Simulation summary

[r²SCAN+rVV10] KAgTe (Pnma): formation energy = -0.73 eV/atom
[r²SCAN+D4] NbSF₃ (Imm2): formation energy = -2.57 eV/atom